formula  symmetry  system  theory  remark  volume [Å³ per atom]
AgCuIn  I4mm  -  WC  -  16.7
tetragonal Al2GaInN4  I-4, tetragonal  -  MS0  -  11.8
rhombohedral Zn2SeTe  R3m, rhombohedral  +2% biaxial strain in the (0001) plane  SevenNet-0 (machine-learned potential)  -  27.2
orthorhombic NiZrGeSi  Pmn2_1, orthorhombic  -  PBEsol  -  14.8
cubic Mo4NbTi  F-43m, cubic  -  SevenNet-0 (machine-learned potential)  -  17.3
monoclinic Pt2SrBa3I2  Pm, monoclinic  -  PET-MAD-S 1.6 (machine-learned potential)  -  35.7
rhombohedral Al3B2As5  R3m, rhombohedral  +1.2% biaxial strain in the (10-10) plane  MS0  -  19.6
trigonal Zn2Cd6Se5Te3  P3m1, trigonal  -  Stillinger-Weber (force field)  -  28.5
WV2  Fd-3m  -  SevenNet-l3i5 (machine-learned potential)  -  14.3
hexagonal B2Cl3I3  P-6, hexagonal  at 1 GPa  optPBE-vdW  -  32.1
orthorhombic Hg3ZnTe4  Amm2, orthorhombic  -  PBEsol  -  34.6
cubic GaPdFeMn  F-43m, cubic  -  r²SCAN  doubtful  13.7
orthorhombic FeMn2B2  Cmmm, orthorhombic  -  PET-OMat-S (machine-learned potential)  -  9.0
tetragonal Al2GaAs2Sb  I-4m2, tetragonal  -  PBEsol  -  24.9
tetragonal Ir2Ti2Ca  I4/mmm, tetragonal  -  r2SCAN-L  -  19.5
B3NP2  Imm2  +3% uniaxial strain along [010]  PET-MAD-S 1.6 (machine-learned potential)  -  9.9
Zn4SSe3  P-4m2  -  PET-OMAD-S (machine-learned potential)  -  21.5
cubic RuMnHf2  Fm-3m, cubic  -  PBEsol  -  15.9
orthorhombic PdPtGeSi  Pmn2_1, orthorhombic  -  HSEsol+SOC  -  15.1
trigonal AlGa3As4  P3m1, trigonal  -  LDA  -  22.2
trigonal GaPbTlF6  P3, trigonal  -  r²SCAN  -  15.7
Cs2K2ZnBiP  R3m  -  PBEsol  -  42.4
monoclinic Cs3Fr3H2F4  C2/m, monoclinic  -  PET-MAD-S 1.6 (machine-learned potential)  -  29.9
hexagonal SnAlLa  P-6m2, hexagonal  -  vdW-DF3-opt1  -  26.1